Calculated properties

Formula, Space group, Case, Method, Remark, Result
ScNbO4, "P-4m2, no. 115", -, MACE-MPA-0 (machine-learned potential), without LO-TO splitting, top zone-centre optical mode 613 1/cm
SnPb2S3, "I4/mmm, no. 139", -0.75% uniaxial strain parallel to [001], AM05+SOC, -, volume 25 Å³ per atom
Pt4Zn3Ga3, "P2/m, no. 10", under biaxial strain of +2.4% in the (001) plane, LDA, -, calculated VBM–CBM gap 0.0 eV
FeCoB, Fmmm, -, PBEsol, -, magnetic moment per atom 0.9 μB/atom
tetragonal Rb2KScF6, -, -, PBEsol, -, E_form -3.3 eV per atom
MoPI, "P-6m2, no. 187", -, SCAN, -, density of states within about 0.2 eV of the Fermi energy 0.687 states/eV per atom
MgMnBi, "F-43m, no. 216", -, PW91, -, density of states within about 0.2 eV of the Fermi energy 0.881 states/eV per atom; mean Fermi speed 2.449 10⁵ m/s; spin polarisation near the Fermi level -78.53 %; maximum local spin moment 3.595 μ_B
GaAl4P5, R3m, -, LDA, -, volume 20 Å³ per atom
Ta2WMoSe8, "P3m1, no. 156", -, PBE+D3(BJ), -, volume 21 Å³ per atom
ZnGeO3, "Cm, no. 8", -, PBE, -, volume 11 Å³ per atom
TaNbO5, "I4mm, no. 107", -, r2SCAN, -, E_form -2.9 eV per atom
In3GaTeSe3, P3m1, -, LAK, -, "calculated direct gap E_g,dir 0.765 eV"